Within r2SCAN meta-GGA, F at the [1-100](11-21) STGB in hcp Ru (tilt axis [1-100], boundary plane (11-21)) (replacing ruthenium 0.7 Å from the grain-boundary plane, one solute atom for every 0.84 nm²) (remark: this method missed its lab check) is found to have a segregation energy from substitutional solution in bulk ruthenium (negative when the solute is bound) of -1.14 eV.
an O vacancy with added 2 H near the interface of amorphous SiO₂ on amorphous InGaZnO₄ (model 2) (in the amorphous SiO₂, 5.7 Å away from interface 2) was studied in r2SCAN meta-GGA (remark: one site in one model; shallow levels aren't counted; the passivant doesn't stay bonded at the defect; includes a wider rearrangement of the stack), where its equilibrium charge state for EF = E_VBM of a-InGaZnO₄ equals 4 e and its stable charge state at the CBM of amorphous InGaZnO₄ equals 0.00 e.
Within rev-vdW-DF2//r2SCAN+rVV10, the reaction [C4H9S]* + Mo(cht)(CO)3 → [C4H9S]Mo(cht)(CO)2* + CO (Mo(cht)(CO)3 = tricarbonyl(cycloheptatriene)molybdenum) at a full inhibitor layer of butanethiol (bound by BuSH → C4H9S* + ½ H2; 5.6 per nm²), less one molecule per cell, on TiN(100) (clean surface) (cell footprint 1.78 nm²) (remark: not checked against measurements; a higher saddle may lie on the way; from a constrained structure, not a true saddle; the reference layer relaxed to a lower form; the true top may be higher) is found to have a transition-state energy relative to the separated reactants of 2.75 eV and a surface reaction barrier starting from the adsorbed state of 3.25 eV.
pseudomorphic Cu/Ta(110) was studied in r2SCAN+rVV10 (remark: this method missed its lab check on wetting), where its differential formation energy per atom of monolayer 1, unstrained bulk metal reference (wetting if negative) equals -0.15 eV, its formation energy per atom of monolayer 2 relative to the unstrained bulk metal equals 0.20 eV, its formation energy per atom of monolayer 3 relative to the unstrained bulk metal equals 0.43 eV, its Δγ for the first monolayer, bulk-metal reference equals -0.31 J/m2, its binding energy per atom of the first monolayer relative to free atoms (positive = bound) equals 4.28 eV and its burial energy per atom of the first monolayer, below the substrate's top layer equals 0.97 eV.
Within ωB97M-V//ωB97X-D3(BJ), the gas-phase ion-pair formation e⁻ + SnH2(NH2) → SnH(NH2)⁺ + H⁻ + e⁻ (remark: not checked against measurements) is found to have a thermochemical reaction threshold ΔE(0 K) of 9.21 eV.
Pt adatom on free-standing monolayer 2H-WSe₂ was studied in rev-vdW-DF2 (remark: such values missed their lab check), where its (0/+) donor level above the valence band equals -0.70 eV, its (0/+) donor level below the conduction band equals 2.30 eV, its position of the +1/0 defect transition level relative to E_vac equals -6.01 eV, its (−/0) acceptor level above the valence band equals 1.70 eV, its (−/0) acceptor level below the conduction band equals -0.10 eV and its position of the 0/-1 defect transition level relative to E_vac equals -3.62 eV.
Within HISS, the vacancy–S complex (V_O–S_O) in alpha-quartz silica [P3₂21] (total spin moment of 1 μB in the +1 charge state and 0 μB in the 0 charge state, with a metastable structure in the 0 charge state) (remark: one charge is never the lowest (negative U); such values missed their lab check) is found to have a vertical transition energy for radiative electron capture, initial charge state +1 of 1.72 eV, a vertical electron photoionization energy of the defect in charge state 0 of 4.77 eV, a vertical transition energy for radiative hole capture, initial charge state 0 of 4.21 eV and a vertical photoionization energy for hole emission from charge state +1 of 7.25 eV.
A B interstitial (Bᵢ) in zinc-blende SiGe (ordered alloy, lowest-energy configuration for each charge state) was studied in DD-r2SCAN (remark: not checked against measurements), where its (−/+) transition level above the valence band equals 0.61 eV, its pressure coefficient of ε(+1/-1) − EV equals 9 meV/GPa and its pressure coefficient of the depth of the (+1/-1) charge transition level below the conduction band edge equals -26 meV/GPa.
Within LAK ΔSCF on r2SCAN geometries, an O atom (of a hydroxyl; neighbours Ga at 1.87 Å (which has 5 O), In at 2.09 Å (6 O); H at 0.995 Å; 1.0 Å from the defect) at an O vacancy holding two H (charge +2; as one H on metal and a hydroxyl; the missing O was bonded to 2 In, 1 Ga and 1 Zn; nearest metals In at 2.0 Å, Zn at 2.1 Å, Ga at 2.3 Å, In at 2.8 Å and Zn at 3.2 Å) in a-InGaZnO₄ (remark: a learned potential made the glass; without the cell's charged background, about 0.2 eV higher per unit of positive charge) is found to have an EB(O 1s) − ⟨EB(O 1s, defect-free film)⟩ of 1.69 eV.
Within r2SCAN-D4/SMD//B3LYP-D4, the reaction in which HF, acting with HCl, splits the Si–O bond of Si(OSiH₃)₂(CH₃)–OSiH₃ (a cluster model of a low-dielectric-constant organosilicate) in water (3 extra explicit H2O, [preassociated etchant] = 1 M, associative mechanism) (remark: this method missed its lab check; the change with temperature is unreliable) is found to have a log10 of the per-bond transition state theory rate in s⁻¹ at 80 °C with 1 M preformed etchant complex of 0.0.
Within RPBE//rev-vdW-DF2, an atomic titanium overlayer on the silicon-terminated (021) face of C49-TiSi₂ (unit cell with a < c < b) (1.36 nm² of surface per periodic cell) (remark: not checked against measurements; lies above a mixture of thinner and denser layers in rev-vdW-DF2; may include the slab's own magnetism; the program warned about an electronic state) is found to have an average formation energy per adsorbate at a coverage of 11.1 nm⁻², relative to bulk Ti of -0.10 eV and an average formation energy per adsorbate at a coverage of 12.5 nm⁻², relative to bulk Ti of -0.05 eV.
Within HSE06 + Boltzmann transport with a constant mean free path, L12 ScPt3 [Pm-3m] (r2SCAN structure) (remark: the same calculation in r2SCAN missed its lab check) is found to have an effective carrier density derived from the magnitude of the averaged Hall coefficient at 295 K of 1.81 ×10²² cm⁻³ and a Hall-effect mobility at 295 K per nm of carrier mean free path of 3.26 cm²/Vs.
Within a collision-limit estimate on CCSD(T)//PBE0-D3(BJ), the gas-phase reaction SiF3Br → SiF2Br + F (remark: not checked against measurements) is found to have an upper bound on log10(k∞/s⁻¹) at 200 °C of -55.6, an upper bound on log10(k∞/s⁻¹) at 300 °C of -42.8 and an upper bound on log10(k∞/s⁻¹) at 400 °C of -33.7.
Within HISS, a Rh interstitial (Rhᵢ) in diamond cubic silicon [Fd-3m] (total magnetic moment 2 μB for q = +1 and 1 μB for q = 0) is found to have a configuration-coordinate difference ΔQ between the q = +1 and q = 0 equilibrium geometries of 1.68 amu^½ Å and a largest atomic displacement between the +1 and 0 charge states of 0.14 Å.
Within harmonic transition-state theory on optB88-vdW//rev-vdW-DF2, the reaction N2H4* → NH2NH* + H* on Hf/N-terminated HfN(100) (remark: the same calculation in rev-vdW-DF2 missed its lab check on barriers; the barrier may be too low, as DFT didn't follow the whole path) is found to have a base-10 logarithm of the reactive sticking coefficient at 300 °C of 0.0.
Within r2SCAN meta-GGA, a Zn atom (bonded to 2 O and 1 H; to 3 O without the defect; 1.75 Å from the defect) at an O vacancy holding one H (charge -1; as H on metal; the missing O was bonded to 4 Zn; nearest metals Zn at 1.8 Å, Zn at 1.8 Å, Zn at 2.2 Å, Zn at 2.7 Å and Zn at 3.3 Å) in amorphous Ga-Zn-O with Ga:Zn = 1:5 (remark: not checked against measurements; a learned potential made the glass; metals trap two of the electrons, and in HSE06 such forms are almost never as stable as charge +1; without the cell's charged background, about 0.2 eV higher per unit of positive charge; with the core hole its sign may differ) is found to have a ΔEB(Zn 1s, initial state) with respect to the pristine-film Zn average of 1.46 eV and a Zn 1s binding energy shift in the initial-state approximation, relative to the same atom without the defect of 0.96 eV.
Within optB88-vdW//r2SCAN+rVV10, the reaction C2H5O* + H2O → EtOH + OH* at a full inhibitor layer of ethanol (bound by EtOH → C2H5O* + ½ H2; 5.9 per nm²) on bare molybdenum(110) (cell footprint 1.54 nm²) (remark: r2SCAN+rVV10 missed its lab check on layers' densities and losses; a barrierless path may exist; includes a rearrangement of the surface; the reference surface relaxed to a lower form) is found to have a surface reaction barrier starting from the adsorbed state of 0.02 eV.
Within r2SCAN+rVV10//rev-vdW-DF2, the reaction Al(acac)(CH3)2* → Al(acac)(CH3)* + CH3* on Al/Ir-terminated IrAl(110) (acac: acetylacetonate) (remark: this method puts whole depositions too far uphill; a bond is so stretched that an adsorbate may be little more than its pieces) is found to have a reaction energy for separately adsorbed reactants and products of -0.51 eV.
orthorhombic Pca2_1 Hf₀.₅Zr₀.₅O₂ with Al and Ce on 6.25% and 3.12% of the cation sites and compensating V_O on 1.56% of the O sites (zero stress, one Zr₁₅Hf₁₄Al₂CeO₆₃ special quasirandom structure (SQS)) was studied in r2SCAN meta-GGA (remark: not checked against measurements), where its theoretical Eg (counting any defect levels) equals 1.96 eV.
the gas-phase reaction Se(vinyl)Cl → SeCl + vinyl was studied in PBE0-D3(BJ), where its d_reactant(Se-C), leaving ligand equals 1.883 Å, its total Mayer-Wiberg bond order to the leaving ligand equals 1.05, its relaxed force constant of the bond that breaks equals 280 N/m, its QTAIM charge of the leaving ligand in the reactant equals -0.14 e and its De (frozen fragment geometries) equals 331 kJ mol⁻¹.
Within r2SCAN meta-GGA, Bi on Zn's site in wurtzite ZnO [P63mc] (charge +3) (remark: such values missed their lab check) is found to have an initial-state chemical shift of the O 1s binding energy with respect to the defect-free host, averaged over 4 atoms located 2.1 Å from the center of the defect of 2.42 eV and a defect-induced change in the 1s binding energy of one oxygen atom 2.3 Å from the center of the defect (initial-state model, relative to the perfect crystal) of 2.02 eV.
the gas-phase reaction ScCl2(OMe) → ScCl2 + OMe was studied in a collision-limit estimate on CCSD(T)//PBE0-D3(BJ) (remark: not checked against measurements), where its upper bound on log10(k∞/s⁻¹) at 200 °C equals -38.0, its upper bound on log10(k∞/s⁻¹) at 300 °C equals -28.3 and its upper bound on log10(k∞/s⁻¹) at 400 °C equals -21.5.
Within DFT (PBEsol), Mo on Ni's site in NiSi2 [Fm-3m] (remark: not checked against measurements) is found to have a formation energy change ΔE_form for a -1.5% hydrostatic change in cell volume of 105 meV, a formation energy change ΔE_form for a +1.5% hydrostatic change in cell volume of -98 meV, a strain-induced change in formation energy, (001) biaxial strain of -2% of 161 meV, a strain-induced change in formation energy, (001) biaxial strain of +2% of -8 meV, a change in defect formation energy at -1% strain under uniaxial stress along [100] of 20 meV and a change in defect formation energy at +1% strain under uniaxial stress along [100] of -3 meV.
As interstitial migration in beta-silicon nitride (path: the lowest for long-range travel along one line, charge -1) was studied in r2SCAN meta-GGA (remark: not checked against measurements), where its lowest eigenvalue of the saddle-point elastic dipole tensor relative to the orientation-averaged ground state (positive for lattice expansion) equals -12.3 eV, its intermediate principal value of the saddle-point elastic dipole tensor relative to the orientation-averaged ground state (positive = expansive) equals 1.0 eV and its maximum eigenvalue of the elastic dipole difference P_saddle − ⟨Pgs⟩, with ⟨ ⟩ the average over orientations (positive = expansive) equals 4.0 eV.
orthorhombic antipolar Hf₀.₅Zr₀.₅O₂ (space group No. 61, Pbca) containing scandium on 6.25% of its cation sites and charge-balancing oxygen vacancies on 1.56% of its O sites (polar-phase (111) in-plane lattice, ε∥ = -1%, this phase in its lowest-energy epitaxial orientation, single quasirandom Hf₁₅Zr₁₅Sc₂O₆₃ supercell) was studied in r2SCAN meta-GGA (remark: not checked against measurements), where its smallest of the three pseudocubic lattice parameters equals 5.009 Å, its second-longest pseudocubic lattice parameter equals 5.081 Å and its max(apc, bpc, cpc) equals 5.223 Å.
Within ωB97M-V//ωB97X-D3(BJ), the gas-phase dissociative electron attachment e⁻ + GeH3(iPr) → GeH2(iPr) + H⁻ (remark: not checked against measurements) is found to have a thermochemical reaction threshold ΔE(0 K) of 2.80 eV.
the Σ7(321)[-111] symmetric tilt GB of CsCl-type RuAl with Si replacing Al (1.0 solute atoms/nm²) was studied in r2SCAN + Landauer transport (remark: this method missed its lab check on pure metals' clean boundaries; may not be converged), where its solute-induced increase in specific grain boundary resistance equals -0.020 fΩ m², its specific resistance (resistance × area) equals 1.10 fΩ m², its mean electron reflection probability equals 60.0 % and its area-normalized Landauer conductance equals 0.5475 ×10¹⁵ S/m².
gaseous Ir(cod) (name: (1,5-cyclooctadiene)iridium) was studied in r2SCAN-D4//ωB97X-D3(BJ) (remark: not checked against measurements), where its first vertical ionization energy equals 5.88 eV, its AIE equals 5.81 eV, its vertical electron affinity EA_v equals 0.46 eV, its electron affinity E(optimized neutral) − E(optimized anion) equals 0.56 eV and its vertical electron detachment energy of the anion equals 0.61 eV.
the 8-cation-layer unsupported (100) slab of anatase TiO₂ (space group I41/amd) (1:1 replacement of oxygen by NH, 4 per side in a 72 Å² (2×1) cell) was studied in r2SCAN on r2SCAN+rVV10 geometries (remark: not checked against measurements), where its γ_surf (mean of both faces, relative to the crystal and free NH3 and H2O at 0 K) equals 1.64 J/m2 and its energy of reaction of the bare film with NH₃ to release H₂O, per O replaced by NH (exothermic if negative) equals 0.961 eV.
SrIn₃ [P6₃/mmc] (geometry optimized at the r²SCAN level) was studied in r2SCAN + Boltzmann transport with a constant mean free path (remark: not checked against measurements), where its three-axis average of the transverse orbital MR at a field-mean free path product of 100 T nm equals 3.4 %, its three-axis average of the transverse orbital MR at a field-mean free path product of 1000 T nm equals 79 %, its longitudinal orbital MR (three-axis average, field × mean free path = 100 T nm) equals 1.4 % and its longitudinal orbital MR (three-axis average, field × mean free path = 1000 T nm) equals 23 %.
InI3 adsorbed on hydroxylated α-Al2O3(0001), with 15.3 bridging OH per nm² (coverage 0.73 per nm², intact) was studied in r2SCAN+rVV10 (remark: not checked against measurements; counts from the monomer, though the vapour can be largely dimers), where its adsorption energy, defined as E(adsorbate/surface) − E(surface) − E(free adsorbate) equals -2.47 eV.
a free-standing (01-12) film of 3 cation layers cut from α (corundum, R-3c) Ga2O3 (indexed on a 5.0 × 5.0 × 13.4 Å cell, bare) was studied in r2SCAN+rVV10 (remark: not checked against measurements), where its average bond length in cation layer 1 from the surface with the higher vacuum level equals 1.876 Å, its average bond length in cation layer 2 from the surface with the higher vacuum level equals 1.984 Å and its average bond length in cation layer 3 from the surface with the higher vacuum level equals 1.930 Å.